| Formula | Case | Functional | Remark | (+2/0) charge transition level above the VBM of monoclinic ZrO2 [eV] |
|---|---|---|---|---|
| V_O near the m-ZrO2(001)/a-SiO2 interface | monoclinic ZrO2, 0.5 Å from interface 2, Si CN = 1, Zr CN = 2 | DFT-r2SCAN | one site in one model; a nearby site is lower; a lower state of another sort isn't counted; the same calculation in HSE06 missed its lab check | 3.31 |